{"formula": "Cl2K4O", "sg": "I4/mmm", "xc": "DFT-PBEsol", "electron effective mass [m₀]": 0.45}